Arsenic incorporated on the zirconium sublattice in monoclinic ZrO₂ (charge -1, atom: As with 3 O at 1.82 to 1.86 Å, part of the defect) was studied in DFT-r2SCAN, where its net Bader charge on As in the ground state equals 1.81 e.

Within DFT-r2SCAN, a defect pair of a hydrogen interstitial and oxygen incorporated on the arsenic sublattice in GaAs (charge +2, atom: As with 4 Ga at 2.40 to 2.51 Å, 3.0 Å from the defect) is found to have a net Bader charge on As in the ground state of -0.68 e and an As Bader charge variation ΔQ with respect to the perfect lattice of -0.01 e.

A defect pair of hafnium incorporated on the silicon sublattice and arsenic incorporated on the silicon sublattice in quartz (SiO₂) in P3₂21, #154 (charge +1, atom: As with 4 O at 1.67 to 1.68 Å, part of the defect) was studied in DFT-r2SCAN, where its net Bader charge on As in the ground state equals 2.81 e.

A defect pair of a hydrogen interstitial and arsenic incorporated on the silicon sublattice in 4H-SiC (4H polytype, charge 0, on the Si site with 4 C at 1.88 to 1.89 Å, atom: As with 1 H at 1.89 Å and 4 C at 1.93 to 1.96 Å, part of the defect) was studied in DFT-r2SCAN, where its net Bader charge on As in the ground state equals 1.37 e.

An As atom (bonded to 3 Co of the surface) of reacted AsH3 (split into As (on Co) and 3 × H (on Co)) on bare Co(0001) surface (coverage 1.19 per nm²) was studied in r2SCAN on r2SCAN+rVV10 geometries (remark: other products may be lower), where its net Bader charge of the arsenic atom in the ground state equals -0.17 e, its Bader charge on core-ionised As, counting the hole's positive charge equals -0.48 e and its adsorbate Bader electron gain in the core-hole state (overstates charge transfer) equals 1.30.

Within DFT-r2SCAN, a defect pair of substitutional silicon and substitutional arsenic in Ge (at the measured lattice, charge +1, atom: As with 1 Si at 2.43 Å and 3 Ge at 2.50 Å, part of the defect) is found to have a net Bader charge on As in the ground state of -0.57 e.

Within r2SCAN on r2SCAN+rVV10 geometries, an As atom (in AsH; bonded to H, and to 2 Ru and Al of the surface) of reacted AsH3 (split into AsH (on Al and Ru) and 2 × H (on Ru)) on clean RuAl(110) surface (coverage 1.00 per nm²) (remark: other products may be lower) is found to have a net Bader charge of the arsenic atom in the ground state of 0.01 e, a Bader charge on core-ionised As, counting the hole's positive charge of -0.26 e and an adsorbate Bader electron gain in the core-hole state (overstates charge transfer) of 1.08.

As_N at the (0001) I1 stacking fault in hexagonal InN in P6₃mc, #186 (charge 0) was studied in DFT-r2SCAN, where its Q_Bader(As), site nearest the fault plane equals -1.00 e, its nearest-neighbor distance of As on the site nearest the fault plane equals 2.493 angstrom, its QTAIM charge of As at a site remote from the fault equals -1.01 e, its shortest interatomic distance to As at a site far from the fault equals 2.491 angstrom and its relaxation volume Ω_rel in the bulk-like region distant from the fault equals 18.9 Å3.

As_N at the (0001) I1 stacking fault in hexagonal GaN in P6₃mc, #186 (charge 0) was studied in DFT-r2SCAN, where its Q_Bader(As), site nearest the fault plane equals -1.01 e, its nearest-neighbor distance of As on the site nearest the fault plane equals 2.251 angstrom, its QTAIM charge of As at a site remote from the fault equals -1.02 e, its shortest interatomic distance to As at a site far from the fault equals 2.251 angstrom and its relaxation volume Ω_rel in the bulk-like region distant from the fault equals 17.3 Å3.

Within r2SCAN on r2SCAN+rVV10 geometries, an As atom (bonded to 4 W of the surface) of reacted AsH3 (split into As (on W) and 3 × H (on W)) on bare W(110) surface (coverage 0.88 per nm²) (remark: other products may be lower) is found to have a net Bader charge of the arsenic atom in the ground state of -0.60 e, a Bader charge on core-ionised As, counting the hole's positive charge of -0.73 e and an adsorbate Bader electron gain in the core-hole state (overstates charge transfer) of 1.13.